DFT results

crystal; case; functional; ⁹¹Zr quadrupole coupling constant C_Q [MHz]; spin density integrated over the atom's Voronoi cell [electrons]
monoclinic ZrO2; (V_O + Si_Zr) complex, charge -1, spin 1/2, on the O site with 3 Zr at a mean 2.09 Å, about C1 symmetry, nucleus: Zr with 7 O at 2.04 to 2.29 Å, 3.41 Å from the atom with the most spin; DD-PBE0 on HSE06 geometries; -21.2; 0.012